At the WC level, Sc2S in P63/mmc shows a mean density of states in a window of roughly ±0.2 eV centred on E_F of 1.670 states/eV per atom.

At the HSE12s level, Co2AlSi2 in P-3m1 (+1.5% biaxial strain parallel to (10-10), zero out-of-plane strain) shows a mean density of states in a window of roughly ±0.2 eV centred on E_F of 0.222 states/eV per atom, an energy difference ΔE with respect to the unstrained lattice of 8.564 meV atom⁻¹ and a direction-averaged in-plane stress σ_ip (positive for tension) of 7.524 GPa.